First-principles data

Calculations on trigonal Fe₇Al₂ (space group P3̄m1, trigonal) (at 6 gigapascals) with PBEsol+SOC yield a D(E) averaged from about 0.2 eV below to about 0.2 eV above E_F of 0.849 states/eV per atom, a largest local magnetic moment (spin contribution) of 2.321 Bohr magnetons and a maximum magnitude of the site-projected orbital moment of 0.067 Bohr magnetons.
Calculations on trigonal Ti₆In₂N (space group P3̄m1, trigonal) (lattice parameters set to Ti₆Al₂N values) with LDA yield a D(E) averaged from about 0.2 eV below to about 0.2 eV above E_F of 1.174 states/eV per atom.
Calculations on tetragonal WCu₄Al₃ (space group I4/mmm, tetragonal) with PBEsol+SOC yield a D(E) averaged from about 0.2 eV below to about 0.2 eV above E_F of 0.319 states/eV per atom.
With PBEsol, we obtain for tetragonal NbTiZnIn (space group P4mm, tetragonal) (lattice parameters set to HfTiZnIn values) a D(E) averaged from about 0.2 eV below to about 0.2 eV above E_F of 0.730 states/eV per atom, an average electron speed at the Fermi level of 2.959 10⁵ m/s, an unscreened plasma energy averaged over polarisation directions of 3.666 eV, an intraband plasma frequency ω_p (E ∥ ab) of 4.272 eV, an orientationally averaged ρλ figure of merit of 15.28 10⁻¹⁶ Ω m² and a (ρλ)_ab of 11.34 10⁻¹⁶ Ω m².
With r²SCAN, we obtain for rhombohedral In₂Ga₃P₃Bi₂ (space group R3m, rhombohedral) (lattice parameters set to In₂Ga₃As₃Bi₂ values) a D(E) averaged from about 0.2 eV below to about 0.2 eV above E_F of 0.128 states/eV per atom.
Calculations on tetragonal ZrTiV₂Si₂ (space group P4mm, tetragonal) (lattice parameters set to ZrTiTa₂Si₂ values) with WC yield a D(E) averaged from about 0.2 eV below to about 0.2 eV above E_F of 0.622 states/eV per atom.
With LDA+SOC, we obtain for trigonal GaAl₃N₂As₂ (space group P3m1, trigonal) (lattice parameters set to GaAl₃N₂P₂ values) a D(E) averaged from about 0.2 eV below to about 0.2 eV above E_F of 0.075 states/eV per atom.
Calculations on trigonal HfV₂S₂Se₄ (space group P3m1, trigonal) with SCAN+rVV10 yield a D(E) averaged from about 0.2 eV below to about 0.2 eV above E_F of 0.362 states/eV per atom, a spin polarization near the Fermi level of 81.57 % and a largest local magnetic moment (spin contribution) of 1.400 Bohr magnetons.
With HSE06, we obtain for hexagonal MgMo₄AlC₂ (space group P6̄m2, hexagonal) a D(E) averaged from about 0.2 eV below to about 0.2 eV above E_F of 0.364 states/eV per atom.
Calculations on hexagonal NiGaO₃ (space group P6₃/mmc, hexagonal) (-0.5% biaxial strain parallel to (112̄0)) with rev-vdW-DF2 yield a D(E) averaged from about 0.2 eV below to about 0.2 eV above E_F of 0.257 states/eV per atom, a spin polarization near the Fermi level of 97.99 % and a largest local magnetic moment (spin contribution) of 0.748 Bohr magnetons.
With r²SCAN, we obtain for Cu3Ga (space group Fm-3m) a D(E) averaged from about 0.2 eV below to about 0.2 eV above E_F of 0.257 states/eV per atom and an average electron speed at the Fermi level of 12.21 10⁵ m/s.
With HISS+SOC, we obtain for tetragonal TaNi₆In (space group P4/mmm, tetragonal) a D(E) averaged from about 0.2 eV below to about 0.2 eV above E_F of 0.123 states/eV per atom.
With optPBE-vdW, we obtain for monoclinic SnMoS₄ (space group Cm, monoclinic) (lattice parameters set to SnMoSe₄ values) a D(E) averaged from about 0.2 eV below to about 0.2 eV above E_F of 0.427 states/eV per atom.
Calculations on rhombohedral Hf₂V₃Pt (space group R3̄m, rhombohedral) (+0.75% uniaxial deformation along [0001]) with LDA yield a D(E) averaged from about 0.2 eV below to about 0.2 eV above E_F of 0.834 states/eV per atom.
With PBEsol, we obtain for tetragonal TiPtNiZn (space group I4̄m2, tetragonal) (-1.5% uniaxial deformation along [100]) (remark: doubtful: the average over energy may be far from the value at the Fermi level itself, and can even change the other way) a D(E) averaged from about 0.2 eV below to about 0.2 eV above E_F of 0.652 states/eV per atom.
Calculations on tetragonal RhNi (space group P4/mmm, tetragonal) with LDA yield a D(E) averaged from about 0.2 eV below to about 0.2 eV above E_F of 1.561 states/eV per atom, an average electron speed at the Fermi level of 3.229 10⁵ m/s, an unscreened plasma energy averaged over polarisation directions of 7.449 eV, an intraband plasma frequency ω_p (E ∥ ab) of 7.568 eV, a c-axis Drude plasma frequency of 7.205 eV and an orientationally averaged ρλ figure of merit of 4.071 10⁻¹⁶ Ω m².
With HSE06, we obtain for trigonal ZrVMo (space group P3m1, trigonal) a D(E) averaged from about 0.2 eV below to about 0.2 eV above E_F of 0.678 states/eV per atom and an average electron speed at the Fermi level of 4.701 10⁵ m/s.
Calculations on CaAg2 (space group Imma) (+3% biaxial strain in the (010) plane) with HSE06 yield a D(E) averaged from about 0.2 eV below to about 0.2 eV above E_F of 0.332 states/eV per atom, a strain energy E_s of 13.74 meV atom⁻¹ and a mean in-plane stress (negative in compression) of 2.842 GPa.
Calculations on 2H-TaTe₂ with rVV10 yield a D(E) averaged from about 0.2 eV below to about 0.2 eV above E_F of 0.921 states/eV per atom.
Calculations on VRhSb (space group F-43m) with SCAN yield a D(E) averaged from about 0.2 eV below to about 0.2 eV above E_F of 0.636 states/eV per atom, an average electron speed at the Fermi level of 2.216 10⁵ m/s, a spin polarization near the Fermi level of 99.94 % and a largest local magnetic moment (spin contribution) of 1.172 Bohr magnetons.
Calculations on theta-TaN with optB88-vdW yield a D(E) averaged from about 0.2 eV below to about 0.2 eV above E_F of 0.034 states/eV per atom.
With HISS, we obtain for tetragonal Ag₈Al (space group I4/mmm, tetragonal) (+3% biaxial strain parallel to (110)) a D(E) averaged from about 0.2 eV below to about 0.2 eV above E_F of 0.230 states/eV per atom, a strain energy E_s of 6.563 meV atom⁻¹ and a mean in-plane stress (negative in compression) of 1.298 GPa.
With PBEsol, we obtain for C15 YNi₂ (in the CmNi2 lattice) a D(E) averaged from about 0.2 eV below to about 0.2 eV above E_F of 0.518 states/eV per atom and a largest local magnetic moment (spin contribution) of 0.000 Bohr magnetons.
Calculations on monoclinic TaSb₄ (space group C2/c, monoclinic) (lattice parameters set to VSb₄ values) with LDA yield a D(E) averaged from about 0.2 eV below to about 0.2 eV above E_F of 0.451 states/eV per atom.